Simulation summary

Ba4SnP (space group P4/mmm)
functional: DFT-r2SCAN
V/N: 43.2 Å³ per atom

Sc$_4$Y$_3$GdO$_{12}$ (space group Pm)
functional: SevenNet-l3i5+D3(BJ) (machine-learned potential)
V/N: 12.4 Å³ per atom